DFT results

r2SCAN+rVV10 run on clean amorphous HfO2 surface, surface Hf atom (bonded to 5 O; 0.8 Å below the surface's top heavy atom) (remark: one small patch, and a learned potential made the glass) finished: shortest Hf–O bond = 1.99 Å, longest Hf–O bond length = 2.26 Å